Calculated properties

GaCu$_{2}$InO$_{4}$ in P-3m1 / r2SCAN+D3(BJ) (remark: doubtful) / hole mass (harmonic mean over directions) 3.074 m_e
wurtzite MgTe in P6$_{3}$mc, (10-10) biaxial strain, ε = -3% / DFT-PBE / hole mass (harmonic mean over directions) 0.443 m_e / energy relative to the unstrained cell 10.01 meV/atom / mean in-plane stress, positive in tension -1.544 GPa
As$_{2}$Se$_{3}$, two-dimensional crystal, using the As$_{2}$S$_{3}$ cell parameters / DFT-PBEsol / hole mass (harmonic mean over directions) 0.406 m_e
ZrHfSiO$_{6}$ in P2, at 1 GPa / DFT-PBEsol (remark: doubtful) / hole mass (harmonic mean over directions) 2.454 m_e
KLiNb$_{2}$O$_{6}$ in R3 / DFT-r2SCAN (remark: doubtful) / hole mass (harmonic mean over directions) 2.708 m_e
GaAlAs2 in P3m1 / DFT-PBEsol / hole mass (harmonic mean over directions) 0.164 m_e
PbZnTe$_{2}$ in P3m1 / DFT (LDA) (remark: doubtful: the gap is so narrow that the bands may be inverted) / hole mass (harmonic mean over directions) 0.321 m_e
InGa3N4 in P-6m2 / DFT-r2SCAN (remark: doubtful) / hole mass (harmonic mean over directions) 0.371 m_e
K$_{6}$CdCl$_{8}$ in Fm-3m / DFT-PBEsol (remark: doubtful) / hole mass (harmonic mean over directions) 5.657 m_e
Mg$_{3}$ScGaO$_{6}$ in R3m, strained +0.75% in shear between [1-100] and [0001] / DFT-PBE / hole mass (harmonic mean over directions) 1.248 m_e
SrSc$_{2}$Si$_{2}$ in P4mm / WC / hole mass (harmonic mean over directions) 0.788 m_e
Zn$_{3}$InScO$_{6}$ in R3m / DFT-r2SCAN / hole mass (harmonic mean over directions) 1.281 m_e
Ca$_{2}$TiSnO$_{6}$ in P4/mmm, at 9 GPa / DFT-PBE / hole mass (harmonic mean over directions) 1.149 m_e
CdMgSSe in P3m1, +1% uniaxial strain along [1-100] / PBE+D4 / hole mass (harmonic mean over directions) 0.412 m_e
HfZr$_{2}$SiO$_{8}$ in Cmm2 / PBE+U / hole mass (harmonic mean over directions) 2.426 m_e
Sr$_{2}$TiMnO$_{6}$ in Fm-3m / DFT-PBEsol (remark: not the ground state; doubtful) / hole mass (harmonic mean over directions) 2.830 m_e
In$_{4}$HfZrSi$_{2}$O$_{14}$ in Cm / DFT-PBEsol / hole mass (harmonic mean over directions) 2.578 m_e
SnHfSi$_{2}$O$_{8}$ in Cm / DFT-PBEsol / hole mass (harmonic mean over directions) 1.891 m_e / energy relative to the Pm order with 22% unlike pairs -1.798 meV/atom
Ga2Al5As7 in C2, C2 order with 48% unlike pairs / BLYP / hole mass (harmonic mean over directions) 0.198 m_e
Sn3GeO8 in Pmmm, -1.5% biaxial strain in the (001) plane, other dimensions held / DFT (LDA) / hole mass (harmonic mean over directions) 1.517 m_e
θ-Al2O3 in C2/m, +2% uniaxial strain along [001] / DFT-PBE / hole mass (harmonic mean over directions) 4.069 m_e / energy relative to the unstrained cell 3.043 meV/atom / uniaxial stress, positive in tension 4.971 GPa
MnZnTe$_{2}$ in P-4m2, (001) biaxial strain, ε = -0.75% / DFT-PBEsol / hole mass (harmonic mean over directions) 0.668 m_e / largest spin moment on one atom 3.997 μB / energy relative to the unstrained cell 0.474 meV/atom / mean in-plane stress, positive in tension -0.342 GPa
ordered In$_{0.25}$Ga$_{0.75}$P in R3m / DFT-PBE / hole mass (harmonic mean over directions) 0.205 m_e
La$_{2}$LuAlO$_{6}$ in C2/m / DFT-PBEsol / hole mass (harmonic mean over directions) 1.357 m_e